DFT results

* amorphous InGaZnO4, Zn atom (with a share of the trapped electrons; neighbours O at 1.94, 1.96 and 2.09 Å; nearest metal In at 2.66 Å; 1.96 Å from the defect) at an O vacancy (charge 0; the missing O was bonded to 1 In, 2 Ga and 1 Zn; nearest metals In at 1.6 Å, Zn at 2.0 Å, Ga at 2.3 Å, Ga at 2.5 Å and Ga at 2.8 Å): r2SCAN meta-GGA (remark: not checked against measurements; a learned potential made the glass; with the core hole its sign may differ) Zn 1s BE shift (initial state only) vs. mean Zn BE of the defect-free film 0.56 eV, initial-state Zn 1s core-level binding energy shift relative to the same atom in the defect-free structure 0.59 eV